compound & space group & case & theory & remark & ¹⁷O principal hyperfine coupling constant (smallest in magnitude) [MHz] & ¹⁷O HFC principal value A_ii (second largest in magnitude) [MHz] & oxygen-17 hyperfine interaction tensor eigenvalue farthest from zero [MHz] & core contribution to the ¹⁷O Fermi contact term [MHz] \\
\hline
monoclinic hafnium dioxide & P2₁/c, monoclinic & H–N defect pair (Hᵢ–Nᵢ), charge -1, spin 1/2, about C1 symmetry, nucleus: O with 3 Hf at 2.03 to 2.06 Å, 4.36 Å from the atom with the most spin & hybrid DFT (HSE06) & this charge is never the stable one & -5.79 & -5.91 & -17.1 & 2.92 \\